{"compound": "isolated neutral W–Ir atom pair", "system": "lowest unrestricted SCF solution located", "method": "scalar-relativistic r²SCAN", "number of excess majority-spin electrons at a distance of 1 Å": 3, "number of excess majority-spin electrons at a distance of 1.1 Å": 3, "number of excess majority-spin electrons at a distance of 1.2 Å": 3, "number of excess majority-spin electrons at a distance of 1.3 Å": 3, "number of excess majority-spin electrons at a distance of 1.4 Å": 3, "number of excess majority-spin electrons at a distance of 1.5 Å": 3}
{"compound": "isolated neutral Cd–Cs atom pair", "system": "lowest unrestricted SCF solution located", "method": "scalar-relativistic r²SCAN", "remark": "spin-contaminated, so the true ground state's may differ", "number of excess majority-spin electrons at a distance of 0.6 Å": 3}